Relaxed structures from a DFT study of an In vacancy near the interface of HfO2 on In-terminated InAs(001)

They can include metastable forms and reference structures, such as a clean host or a free molecule. Learned potentials proposed many of the starting structures, and made any amorphous part.

A periodic cell (As80H4Hf84In95O190, charge +1), relaxed in HSE06:
453
Lattice="12.2171 12.2171 0 -12.2171 12.2171 0 -0.5656 0.4822 28.2393" pbc="T T T"
In -6.304 15.538 0.231
In -0.478 3.176 0.328
In -0.429 15.385 0.304
In 5.934 15.522 0.274
In -3.56 19.145 0.397
In -3.657 7.193 0.544
In -2.899 11.874 0.479
In 9.301 11.897 0.484
In 2.614 6.787 0.84
In -9.349 12.194 0.841
In 2.674 18.905 0.78
In 2.92 12.14 0.892
As -1.541 20.239 1.629
As -4.754 4.902 1.727
As -4.784 17.113 1.721
As 7.366 10.813 1.831
As -4.928 10.878 1.761
As 1.176 16.97 1.784
As 1.135 4.844 1.949
As -7.647 8.031 1.875
As 4.584 8.047 1.883
As -1.752 13.798 1.851
As 10.478 13.795 1.892
As -7.706 13.915 1.899
As 4.524 13.892 1.938
As 1.367 22.813 2.238
As 1.325 10.563 2.265
In -3.416 9.01 2.936
In 2.826 15.434 3.249
In 2.902 3.231 3.313
In -3.289 3.291 3.261
In 9.021 9.257 3.272
In -3.318 15.474 3.273
In -0.382 18.52 3.275
As -0.293 6.29 3.384
In 5.931 6.304 3.365
In 5.877 18.457 3.359
In -0.227 12.297 3.462
In 12.064 12.313 3.469
In -6.292 12.378 3.452
In 5.97 12.358 3.458
In 2.992 9.158 3.634
In 3.004 21.399 3.641
As -1.884 10.615 4.657
As -1.586 4.732 4.827
As -4.763 7.745 4.848
As 1.332 13.901 4.848
As 4.302 16.949 4.843
As 1.405 1.687 4.872
As 4.405 4.742 4.861
As 1.281 7.498 4.917
As 7.485 7.804 4.877
As 10.438 10.823 4.9
As -4.728 13.904 4.886
As 7.505 13.955 4.903
As -1.773 16.926 4.853
As 1.283 19.867 4.905
As -7.734 10.838 5.027
As 4.455 10.838 5.031
In -0.283 9.24 6.272
In -3.239 12.229 6.312
In -0.099 3.172 6.424
In -3.215 6.253 6.352
In -9.33 12.367 6.441
In 2.836 12.387 6.412
In 8.976 12.366 6.437
In -6.286 15.415 6.391
In -0.206 15.41 6.37
In 5.873 15.445 6.357
In -3.263 18.459 6.398
In -0.191 21.501 6.369
In 2.885 6.113 6.505
In -6.211 9.264 6.467
In 6.004 9.292 6.477
In 2.801 18.405 6.454
As 1.319 10.733 7.81
As -1.711 13.796 7.829
As -1.674 1.667 7.91
As -1.715 7.747 7.915
As 4.395 7.757 7.915
As -7.835 13.927 7.943
As 4.356 13.927 7.917
As -4.805 16.964 7.924
As 7.431 16.968 7.864
As -1.717 19.978 7.91
As 4.386 19.959 7.904
As 1.364 23.004 7.899
As 1.311 4.703 8.043
As -4.707 10.794 7.988
As 7.5 10.827 8.007
As 1.265 16.921 7.983
In -3.215 15.393 9.321
In -3.225 3.236 9.351
In 2.861 9.277 9.429
In -6.318 12.344 9.406
In -0.195 12.255 9.355
In 5.871 12.363 9.406
In -0.175 24.506 9.41
In -0.209 6.301 9.526
In 5.892 6.258 9.486
In -3.202 9.227 9.517
In -9.349 15.409 9.529
In 2.831 15.427 9.478
In -0.221 18.509 9.505
In 5.905 18.474 9.45
In -3.194 21.457 9.51
In 2.894 21.487 9.455
As -4.75 13.902 10.821
As 7.456 13.92 10.811
As 4.412 10.782 10.944
As -10.93 13.849 10.94
As 1.27 13.832 10.886
As -1.811 16.97 10.941
As -1.806 4.78 10.97
As 4.322 4.812 11.035
As -4.797 7.742 11.039
As 1.34 7.826 11.05
As -1.558 10.677 10.986
As -7.778 10.78 10.964
As 4.316 17.025 10.994
As -4.792 19.972 11.038
As 1.334 20.034 11.038
As -1.562 22.908 10.994
In -3.25 12.242 12.197
In 8.957 12.26 12.189
In -6.211 15.496 12.327
In 5.987 15.504 12.317
In -0.278 3.188 12.387
In -9.371 12.313 12.389
In 2.826 12.321 12.367
In -0.279 15.388 12.36
In -3.286 6.26 12.621
In 2.802 6.332 12.649
In -6.257 9.312 12.6
In 5.951 9.322 12.585
In -3.278 18.465 12.6
In 2.804 18.541 12.627
In -0.014 9.335 12.772
In -0.009 21.549 12.764
As -7.719 13.874 13.668
As -1.979 13.901 13.726
As 4.487 13.872 13.653
As 10.233 13.906 13.731
As -4.508 10.789 13.93
As 7.699 10.8 13.917
As 1.252 4.596 14.011
As 1.25 16.802 13.989
As -4.876 16.903 14.127
As 7.331 16.899 14.124
As -1.638 7.656 14.172
As -7.922 7.938 14.178
As 4.303 7.946 14.182
As -10.705 11.031 14.235
As 1.514 11.036 14.23
As -1.635 19.867 14.159
In -6.22 12.352 15.13
In 5.988 12.357 15.125
In -9.12 15.384 15.221
In 3.093 15.383 15.211
In -0.389 0.422 15.3
In -0.386 12.638 15.297
In -0.679 5.548 15.509
In -3.676 14.961 15.478
In 8.536 14.963 15.484
In -0.673 17.761 15.501
In -6.624 18.3 15.499
In 5.587 18.297 15.497
In -2.817 9.464 15.677
In -2.816 21.681 15.659
In -8.985 9.714 15.946
In 3.236 9.718 15.945
O -1.137 10.785 16.002
O -1.142 23.004 16.005
O -2.12 4.147 16.105
O 3.923 4.895 16.067
O -2.113 16.36 16.098
O 3.918 17.108 16.066
O -7.089 10.828 16.229
O 5.129 10.832 16.23
O -5.552 13.911 16.44
O 6.663 13.913 16.436
O -9.518 13.951 16.596
O 2.709 13.952 16.591
O -0.165 1.972 16.794
O -0.157 14.189 16.787
H -3.977 9.285 16.933
H 8.234 9.295 16.909
O -2.816 13.961 17.163
O 9.395 13.965 17.173
O 1.58 9.265 17.293
O 1.574 21.482 17.299
O 5.621 6.33 17.643
O -3.792 6.536 17.647
O -1.307 8.348 17.575
O 5.619 18.543 17.642
O -3.787 18.755 17.646
O -1.309 20.566 17.573
O -0.434 5.374 17.68
Hf -0.268 10.106 17.709
O -0.43 17.591 17.676
Hf -0.273 22.324 17.713
Hf -1.511 3.241 17.818
O -8.095 9.059 17.808
O 4.128 9.058 17.808
Hf -1.506 15.455 17.812
Hf -10.77 13.918 18.022
Hf 1.454 13.919 18.015
Hf 3.87 5.292 18.079
Hf 3.868 17.506 18.077
Hf -6.555 10.378 18.185
Hf 5.666 10.377 18.184
O -11.421 11.944 18.281
O 0.805 11.944 18.271
Hf -6.388 14.04 18.271
Hf 5.833 14.04 18.271
O -7.53 15.586 18.327
O 4.688 15.581 18.328
Hf -1.988 6.72 18.485
O -2.105 10.902 18.547
O -4.693 11.398 18.467
O 7.525 11.405 18.476
O -7.317 12.301 18.514
O 4.905 12.3 18.516
Hf -1.983 18.938 18.486
O 2.276 3.93 18.563
O 10.111 10.904 18.559
O 2.278 16.14 18.561
O 2.296 6.548 18.689
O 2.295 18.761 18.689
Hf -3.152 12.719 18.752
Hf 9.065 12.723 18.763
Hf -5.137 6.819 18.992
O -5.317 8.893 18.975
O 6.913 8.897 18.962
Hf -5.131 19.04 18.989
O -2.483 4.594 19.139
Hf 2.576 8.691 19.08
O -2.479 16.807 19.133
Hf 2.572 20.906 19.082
O 0.101 3.108 19.196
O 0.105 15.319 19.189
O -4.672 14.248 19.256
O 7.544 14.256 19.263
Hf 0.771 5.178 19.432
Hf 0.771 17.392 19.432
O 0.477 9.625 19.643
O -2.194 14.34 19.626
O 10.02 14.347 19.636
Hf -3.58 9.965 19.675
Hf 8.638 9.97 19.686
O -9.626 13.52 19.676
O 2.591 13.509 19.674
O 0.468 21.839 19.651
O -3.212 7.772 19.847
O -9.311 10.598 19.775
O 2.914 10.598 19.77
O -3.209 19.992 19.849
O -0.472 6.861 19.956
O -0.471 19.076 19.961
O -4.983 5.089 20.092
O 4.343 5.133 20.06
O -4.981 17.301 20.08
O 4.345 17.345 20.056
O -7.892 7.939 20.197
O 4.324 7.945 20.208
Hf 3.458 15.448 20.246
Hf -8.762 15.451 20.248
O -6.869 10.48 20.251
O 5.355 10.475 20.256
Hf -3.752 15.716 20.305
Hf 8.46 15.725 20.314
Hf -11.001 11.514 20.374
Hf 1.226 11.522 20.361
O -7.187 14.129 20.449
Hf -7.984 12.143 20.48
Hf 4.243 12.14 20.48
O -0.482 12.547 20.547
O 5.034 14.126 20.45
O -3.218 11.839 20.645
O 11.736 12.557 20.564
O 8.998 11.844 20.658
O 2.124 4.933 20.993
O 2.129 17.142 20.988
Hf -0.684 2.392 21.098
O 1.818 7.869 21.095
Hf -0.676 14.598 21.087
O 1.819 20.083 21.094
Hf -0.083 8.426 21.227
O -1.999 9.54 21.168
Hf -0.081 20.645 21.24
O -2.004 21.76 21.184
O -0.305 4.553 21.414
Hf 3.444 6.536 21.419
O -0.296 16.759 21.398
Hf 3.449 18.749 21.415
O -5.343 7.325 21.462
Hf -6.605 8.928 21.507
Hf 5.608 8.931 21.521
O -5.349 19.544 21.45
O -4.542 9.782 21.687
O 7.67 9.782 21.698
O 1.232 2.556 21.82
O -9.598 12.201 21.828
O 2.632 12.193 21.827
O 1.241 14.76 21.814
O -6.438 12.37 21.943
O 5.794 12.37 21.943
O -2.504 3.252 21.988
Hf -3.35 7.988 22
Hf -1.69 11.531 22.019
Hf 10.531 11.541 22.033
O -5.249 15.52 22.029
O -2.497 15.46 21.974
O 6.973 15.531 22.044
Hf -3.353 20.2 22
O -3.348 5.878 22.061
O 0.384 10.458 22.115
O -3.355 18.088 22.054
O 0.378 22.676 22.126
Hf -5.321 5.335 22.317
O -8.504 15.158 22.302
O 3.722 15.155 22.304
Hf -5.331 17.543 22.287
O -7.228 17.87 22.516
O 4.995 17.861 22.518
O -1.37 7.467 22.633
Hf -6.719 14.203 22.614
Hf 5.51 14.204 22.614
O -1.377 19.676 22.633
O -1.03 1.192 22.706
O -1.022 13.39 22.691
Hf -1.675 5.111 22.823
O -8.003 8.07 22.791
O 4.205 8.078 22.806
Hf -1.671 17.322 22.803
Hf 1.4 4.492 22.887
Hf 1.406 16.699 22.88
O -6.64 10.11 23.234
Hf -5.078 11.431 23.216
Hf 7.143 11.437 23.218
O -3.234 12.34 23.238
Hf -9.921 13.7 23.22
Hf 2.326 13.698 23.216
O 2.716 5.906 23.319
O 5.578 10.114 23.254
O 8.985 12.343 23.254
O 2.715 18.118 23.308
O 0.06 5.647 23.845
O 0.064 17.853 23.83
O -1.47 10.583 23.922
Hf -2.421 14.164 23.922
Hf 9.776 14.185 23.932
O -1.467 22.827 23.934
O -3.62 8.067 23.966
O -3.631 20.282 23.965
O -8.151 13.298 24.089
O -5.526 13.305 24.129
O 4.093 13.277 24.088
O 6.718 13.335 24.125
O -1.149 15.734 24.134
O -1.159 3.532 24.157
Hf 0.671 10.576 24.247
O 1.04 12.626 24.332
O 1.787 15.384 24.349
O -5.367 17.585 24.326
Hf 0.654 22.801 24.285
O 1.778 3.179 24.355
O -5.355 5.415 24.356
Hf 4.523 6.196 24.421
O -11.181 12.633 24.369
Hf 4.518 18.427 24.416
Hf -7.989 9.297 24.559
Hf 4.237 9.285 24.58
O -2.397 5.77 24.71
O 0.378 8.584 24.669
O -9.563 10.543 24.71
O 2.664 10.537 24.74
O -2.395 17.955 24.681
O 0.354 20.799 24.668
Hf -1.63 7.846 24.791
Hf -1.642 20.045 24.795
O -3.815 15.251 24.93
O -4.387 10.582 24.964
O 7.82 10.594 24.98
O 8.419 15.31 24.958
O -6.473 7.871 25.075
O 5.753 7.855 25.07
O 3.189 7.651 25.323
O 3.176 19.883 25.279
O -8.07 16.779 25.396
O 4.147 16.785 25.378
O -1.604 13.186 25.47
O 10.598 13.2 25.477
Hf -0.631 4.819 25.716
Hf -4.725 8.628 25.708
Hf 7.492 8.638 25.703
Hf -2.461 11.184 25.729
Hf 9.745 11.203 25.726
Hf -0.625 17.015 25.699
Hf -4.021 17.141 25.84
Hf -4.025 4.99 25.902
O -2.523 9.112 26.045
O -7.215 10.536 26
O 5.045 10.498 26.032
Hf -8.324 12.346 25.988
Hf 3.93 12.34 26.011
Hf -5.169 14.035 25.992
Hf 7.052 14.087 25.989
O -2.528 21.331 26.035
Hf 1.322 7.419 26.122
O -0.13 11.089 26.057
Hf 1.321 19.622 26.103
O -0.126 23.296 26.111
O 1.35 5.341 26.187
O -0.673 6.834 26.246
Hf -11.884 13.316 26.232
Hf 0.369 13.313 26.182
O 1.354 17.542 26.183
O -0.681 19.025 26.231
Hf 2.588 3.726 26.295
Hf 2.606 15.938 26.29
O -9.789 13.785 26.439
O 2.459 13.766 26.402
O -4.155 19.005 26.614
O -4.158 6.845 26.74
O -3.938 12.703 26.693
O 8.256 12.75 26.705
O -6.922 13.497 26.704
O 5.308 13.516 26.709
O 0.132 3.121 26.826
O 0.149 15.298 26.781
O -2.211 4.517 27.038
O -5.315 15.875 26.971
O 6.906 15.911 26.99
O -2.208 16.688 27.004
H 2.686 6.672 27.55
H 2.789 18.934 27.455
O -5.344 9.057 27.601
O 0.985 8.631 27.714
O 6.933 8.94 27.657
O 1.002 20.799 27.699
O -2.111 11.087 27.797
O 10.071 11.143 27.763
O -8.755 11.503 27.827
O 3.532 11.488 27.859
O 0.547 12.676 28.019
O 3.448 16.327 27.982
O -8.808 16.36 27.995
In -0.088 10.5 28.096
O -11.766 12.75 28.071
In -7.057 10.21 28.167
In 5.242 10.169 28.191
In -0.208 22.576 28.156

A periodic cell (As80H4Hf84In95O190, net moment 1 μB), relaxed in HSE06:
453
Lattice="12.2171 12.2171 0 -12.2171 12.2171 0 -0.5656 0.4822 28.2393" pbc="T T T"
O -11.391 12.929 0.002
O 0.93 12.948 0.034
O 3 3.516 0.06
In -0.281 2.691 0.199
In -0.115 14.971 0.277
In -6.084 15.467 0.321
In 5.917 15.543 0.264
In -3.664 6.905 0.412
In -3.556 19.153 0.402
In -2.881 11.88 0.457
In 9.308 11.901 0.472
In -9.376 12.365 0.654
In 2.677 6.727 0.839
In 2.886 12.326 0.777
In 2.742 18.765 0.777
As 1.792 4.213 1.183
As -1.628 8.029 1.576
As -1.54 20.206 1.651
As -4.812 4.913 1.758
As -4.824 10.77 1.77
As 7.366 10.802 1.8
As -1.82 13.836 1.848
As -7.63 13.937 1.825
As 1.234 16.854 1.755
As -4.789 17.214 1.781
As -7.694 8.036 1.874
As 4.509 8.128 1.934
As 4.58 13.917 1.938
As 10.33 13.85 1.895
As 1.341 22.969 2.031
As 1.353 10.711 2.108
In -0.286 18.466 3.231
In -3.202 9.268 3.314
In 9.025 9.311 3.284
In -3.306 15.521 3.302
In 2.915 15.458 3.297
In 2.96 3.202 3.362
In -3.247 3.42 3.413
In -6.306 6.355 3.38
In 5.849 6.38 3.399
In -6.16 12.374 3.363
In -0.224 12.35 3.404
In 6.005 12.368 3.449
In 12.012 12.394 3.366
In -9.294 9.322 3.507
In 2.862 9.261 3.694
As -1.501 4.984 4.579
As 1.163 7.549 4.667
As 1.34 1.737 4.849
As 1.362 13.927 4.832
As -1.743 16.975 4.848
As 1.302 19.933 4.837
As 4.342 4.825 4.897
As -4.713 7.797 4.898
As 7.483 7.843 4.87
As -1.743 10.818 4.903
As -7.754 10.925 4.921
As 10.463 10.872 4.877
As -4.743 13.964 4.892
As 7.491 13.977 4.892
As 4.368 17.013 4.863
As 4.459 10.9 4.995
In -0.267 3.366 6.257
In -3.116 6.177 6.281
In -0.098 9.202 6.278
In -0.192 21.528 6.339
In 2.731 6.374 6.379
In -6.23 9.348 6.406
In -9.357 12.433 6.384
In -3.227 12.376 6.407
In 2.859 12.421 6.421
In 8.983 12.421 6.423
In -0.164 15.443 6.356
In -6.332 15.484 6.378
In 5.909 15.474 6.385
In -3.262 18.502 6.39
In 2.831 18.485 6.418
In 5.977 9.345 6.464
As -1.646 1.729 7.86
As -4.763 4.804 7.865
As 1.287 4.774 7.926
As -7.815 7.815 7.886
As -1.701 7.782 7.867
As 4.391 7.793 7.9
As -10.844 10.82 7.864
As 1.355 10.797 7.86
As -1.677 13.907 7.892
As -7.858 13.965 7.92
As 4.363 13.972 7.931
As -4.805 17.001 7.912
As -1.711 20.014 7.901
As -4.728 10.854 7.974
As 7.505 10.864 7.987
As 1.293 16.988 7.956
In -3.211 3.261 9.326
In -3.218 15.471 9.349
In 2.817 3.276 9.442
In -6.298 6.3 9.426
In -9.324 9.317 9.44
In 2.892 9.319 9.439
In -0.174 12.301 9.375
In -6.337 12.392 9.393
In 5.881 12.394 9.402
In -0.173 24.56 9.362
In -0.207 6.325 9.467
In 5.877 6.297 9.463
In -3.186 9.253 9.457
In 2.838 15.479 9.473
In -0.212 18.542 9.493
In -3.2 21.496 9.496
As -4.76 13.944 10.815
As 7.469 13.952 10.804
As -10.927 13.898 10.905
As 1.282 13.886 10.904
As -1.793 4.81 10.953
As 4.306 4.835 11.006
As -4.782 7.783 11.019
As 1.342 7.846 11.028
As -1.565 10.706 10.969
As -7.785 10.823 10.963
As 4.433 10.819 10.966
As -1.801 17.024 10.965
As 4.33 17.07 10.991
As -4.791 19.995 11.029
As 1.343 20.066 11.03
As -1.548 22.945 10.967
In -3.25 12.278 12.173
In 8.971 12.29 12.171
In -6.233 15.529 12.318
In 5.997 15.531 12.309
In -0.278 3.216 12.371
In -9.387 12.359 12.372
In 2.829 12.351 12.374
In -0.281 15.421 12.374
In -3.277 6.282 12.597
In 2.797 6.355 12.628
In -6.256 9.335 12.577
In 5.953 9.334 12.585
In -3.289 18.501 12.611
In 2.807 18.567 12.622
In -0.013 9.347 12.744
In -0.016 21.573 12.746
As -7.733 13.906 13.674
As -1.98 13.914 13.733
As 4.497 13.897 13.658
As 10.245 13.921 13.731
As -4.515 10.828 13.91
As 7.706 10.827 13.901
As 1.248 4.619 14.013
As 1.248 16.833 14.003
As -4.879 16.911 14.133
As 7.351 16.911 14.123
As -1.637 7.674 14.172
As -7.911 7.957 14.174
As 4.303 7.952 14.186
As 1.513 11.044 14.229
As -10.704 11.051 14.227
As -1.638 19.892 14.171
In -6.232 12.374 15.122
In 5.984 12.359 15.121
In -9.138 15.404 15.238
In 3.08 15.387 15.212
In -0.389 0.426 15.299
In -0.387 12.637 15.298
In -0.684 5.559 15.519
In -3.681 14.954 15.49
In 8.544 14.956 15.488
In -0.69 17.769 15.508
In -6.632 18.302 15.506
In 5.593 18.3 15.48
In -2.834 9.502 15.635
In -2.843 21.723 15.63
In -8.983 9.726 15.937
In 3.232 9.716 15.951
O -1.15 10.802 16.04
O -1.154 23.021 16.031
O -2.112 4.141 16.119
O 3.912 4.909 16.101
O -2.122 16.355 16.116
O 3.922 17.113 16.057
O -7.072 10.832 16.222
O 5.145 10.816 16.228
O -5.548 13.923 16.446
O 6.678 13.903 16.44
O 2.687 13.946 16.585
O -9.501 13.968 16.623
O -0.151 1.968 16.8
O -0.169 14.181 16.801
H -3.957 9.319 16.927
H 8.249 9.306 16.919
O -2.825 13.946 17.196
O 9.407 13.945 17.185
O 1.579 9.27 17.316
O 1.571 21.487 17.302
O -1.291 8.345 17.604
O 5.623 18.545 17.632
O -1.3 20.562 17.606
O -0.423 5.371 17.701
O 5.625 6.333 17.66
O -3.775 6.535 17.657
Hf -0.273 10.103 17.732
O -0.436 17.59 17.687
O -3.784 18.749 17.668
Hf -0.282 22.32 17.724
Hf -1.5 3.229 17.822
O -8.092 9.07 17.8
O 4.127 9.052 17.821
Hf -1.513 15.445 17.823
Hf -10.766 13.906 18.04
Hf 1.447 13.909 18.023
Hf 3.874 5.31 18.106
Hf 3.869 17.508 18.062
Hf -6.538 10.373 18.171
Hf 5.678 10.362 18.18
O -11.419 11.941 18.306
O 0.795 11.941 18.309
Hf -6.377 14.048 18.279
Hf 5.84 14.029 18.269
O 4.696 15.576 18.312
O -7.51 15.604 18.353
Hf -1.973 6.72 18.504
O -4.681 11.401 18.522
O 7.534 11.392 18.516
O -7.303 12.301 18.499
O 4.911 12.285 18.498
O 2.279 16.14 18.546
Hf -1.979 18.934 18.503
O 2.291 3.937 18.598
O -2.096 10.907 18.614
O 10.118 10.899 18.6
O 2.287 6.548 18.702
O 2.295 18.759 18.685
Hf -3.141 12.721 18.802
Hf 9.076 12.715 18.785
Hf -5.134 6.812 18.982
O -5.304 8.889 18.971
O 6.914 8.884 18.99
Hf -5.13 19.026 19.008
O -2.473 4.582 19.143
Hf 2.579 8.675 19.095
O -2.479 16.803 19.15
Hf 2.573 20.902 19.07
O 0.114 3.087 19.205
O 0.105 15.31 19.198
O -4.668 14.25 19.28
O 7.553 14.24 19.26
Hf 0.771 17.378 19.43
Hf 0.772 5.167 19.458
O -2.191 14.341 19.648
O 10.031 14.334 19.64
O 0.473 9.606 19.677
Hf -3.577 9.965 19.709
Hf 8.639 9.964 19.715
O -9.616 13.526 19.693
O 2.608 13.524 19.668
O 0.461 21.833 19.669
O -9.317 10.594 19.763
O 2.901 10.589 19.772
O -3.201 7.787 19.857
O -3.207 19.986 19.875
O -0.471 6.855 19.989
O 4.351 17.345 20.038
O -0.469 19.066 19.981
O -4.983 5.078 20.07
O 4.352 5.144 20.1
O -4.984 17.303 20.111
O -7.892 7.925 20.175
O 4.317 7.911 20.218
O -6.879 10.462 20.231
O 5.338 10.455 20.245
Hf 3.481 15.44 20.22
Hf -8.733 15.455 20.25
Hf -3.756 15.728 20.328
Hf 8.46 15.717 20.307
Hf -11.005 11.491 20.394
Hf 1.215 11.496 20.395
O -7.172 14.114 20.439
O 5.052 14.107 20.426
Hf -7.985 12.131 20.455
Hf 4.233 12.128 20.46
O -0.489 12.524 20.591
O 11.736 12.53 20.59
O -3.22 11.848 20.741
O 9.006 11.844 20.716
O 2.13 4.931 21.037
O 2.134 17.12 20.978
Hf -0.69 2.377 21.106
O 1.821 7.841 21.144
Hf -0.688 14.596 21.105
O 1.823 20.077 21.092
O -2.006 9.539 21.237
O -2.005 21.75 21.229
Hf -0.068 8.418 21.27
Hf -0.074 20.631 21.256
O -0.303 4.529 21.389
O -0.299 16.752 21.398
Hf 3.446 18.736 21.397
Hf 3.459 6.522 21.485
O -5.35 7.313 21.451
Hf -6.617 8.91 21.486
Hf 5.6 8.914 21.514
O -5.361 19.526 21.5
O -4.555 9.767 21.685
O 7.665 9.77 21.697
O -9.58 12.174 21.827
O 2.633 12.183 21.816
O 1.214 14.742 21.834
O 1.208 2.535 21.875
O -6.421 12.343 21.903
O 5.784 12.339 21.921
O -2.512 3.236 21.977
O -3.355 5.864 22.037
Hf -3.356 7.963 22.002
O -5.263 15.517 22.044
O -2.503 15.464 21.989
O 6.96 15.511 22.018
Hf -3.36 20.18 22.017
Hf -1.651 11.51 22.084
Hf 10.555 11.511 22.077
O -3.364 18.078 22.087
O 0.385 10.448 22.17
O 0.382 22.662 22.167
Hf -5.331 5.312 22.306
O -8.49 15.127 22.296
O 3.725 15.13 22.266
Hf -5.335 17.528 22.368
O 4.986 17.851 22.498
Hf -6.708 14.172 22.594
Hf 5.502 14.179 22.596
O -7.23 17.848 22.616
O -1.058 1.17 22.706
O -1.378 7.459 22.652
O -1.057 13.391 22.706
O -1.376 19.672 22.654
Hf -1.674 5.104 22.794
O -8.014 8.073 22.762
O 4.186 8.087 22.79
Hf -1.667 17.313 22.813
Hf 1.398 4.463 22.909
Hf 1.407 16.686 22.871
Hf -5.068 11.397 23.146
O -6.641 10.106 23.221
Hf 7.133 11.411 23.181
Hf -9.894 13.661 23.216
Hf 2.322 13.681 23.218
O 5.595 10.08 23.266
O 2.714 18.113 23.29
O 2.751 5.824 23.412
O -3.184 12.24 23.428
O 9.012 12.256 23.38
O 0.056 5.642 23.812
O 0.071 17.847 23.828
O -3.628 8.066 23.962
Hf -2.381 14.156 23.997
Hf 9.795 14.167 23.954
O -3.63 20.279 23.982
O -1.4 22.836 24.045
O -1.156 3.521 24.106
O -1.376 10.611 24.061
O -8.136 13.274 24.101
O -5.513 13.277 24.077
O 4.085 13.272 24.083
O 6.702 13.289 24.088
O -1.145 15.736 24.14
O -5.367 5.351 24.324
O 1.017 12.638 24.335
O 1.867 15.388 24.314
O 1.904 3.164 24.363
Hf 0.725 10.596 24.372
O -11.198 12.643 24.352
O -5.399 17.513 24.402
Hf 4.503 18.38 24.405
Hf 0.7 22.803 24.361
Hf -7.972 9.262 24.54
Hf 4.523 6.095 24.561
Hf 4.249 9.229 24.573
O -2.409 5.748 24.674
O 0.381 8.589 24.716
O -9.494 10.585 24.706
O 2.742 10.566 24.704
O -2.396 17.961 24.689
O 0.371 20.808 24.701
Hf -1.644 7.843 24.798
Hf -1.637 20.054 24.805
O -3.833 15.232 24.91
O 8.369 15.246 24.893
O -6.479 7.825 25.037
O -4.481 10.536 24.953
O 7.749 10.545 24.981
O 5.742 7.779 25.08
O 3.19 7.624 25.314
O 3.173 19.878 25.253
O 4.129 16.766 25.382
O -1.572 13.157 25.529
O 10.601 13.159 25.5
Hf -2.622 11.191 25.65
Hf -0.687 4.82 25.701
Hf -4.76 8.579 25.709
Hf 7.466 8.585 25.723
Hf 9.603 11.201 25.68
Hf -0.626 17.035 25.717
O -8.096 16.82 25.814
Hf -4.006 4.883 25.871
Hf -5.2 14.007 25.947
Hf -3.926 17.089 25.902
O -2.557 9.131 26.031
O -7.199 10.445 26.04
Hf -8.308 12.24 25.987
Hf 3.9 12.242 25.993
Hf 6.999 14.038 25.965
O -2.543 21.34 26.048
O 1.322 5.337 26.122
Hf 1.32 7.367 26.12
O 5.025 10.41 26.073
Hf 1.34 19.602 26.114
O -0.711 6.829 26.245
O 1.376 17.571 26.18
O -0.689 19.044 26.242
Hf 2.421 3.643 26.316
O 0.275 11.137 26.327
Hf -11.922 13.207 26.262
Hf 0.368 13.246 26.28
Hf 2.557 15.904 26.279
O 0.181 23.321 26.304
O 2.441 13.685 26.448
O 0.202 3.103 26.509
O -9.81 13.662 26.532
O -4.163 6.759 26.616
O 0.272 15.356 26.587
O -4.135 18.97 26.63
O -3.988 12.679 26.654
O 8.226 12.716 26.669
O 5.29 13.425 26.675
O -6.933 13.465 26.669
O -2.221 4.337 26.958
O -5.249 15.807 27.02
O 6.881 15.86 26.967
O -2.175 16.572 26.97
H 2.877 18.948 27.424
H 2.8 6.694 27.5
O -5.352 8.905 27.633
O 6.927 8.911 27.662
O -2.104 11.16 27.672
O 10.08 11.17 27.687
O 0.965 8.488 27.752
O 0.992 20.679 27.759
O -8.714 11.499 27.852
O 3.487 11.504 27.858
O 3.418 16.294 27.961
In -7.057 10.111 28.218
In 5.185 10.133 28.229
In -0.305 10.15 28.197
In -0.393 22.262 28.209
